Computed values

With r2SCAN+D4, we obtain for SrAu2AgZn2 (space group P-3m1, trigonal) a D(E) averaged from about 0.2 eV below to about 0.2 eV above EF of 0.366 states/eV per atom. With r²SCAN, we obtain for a (100)-oriented surface of Fe5Rh (space group C2/m, monoclinic) (8.6 Å film) a D(E) averaged from about 0.2 eV below to about 0.2 eV above EF of 0.586 states/eV per atom, a spin polarization ratio near the Fermi energy of -56.85 % and a maximum local spin moment of 3.280 Bohr magnetons.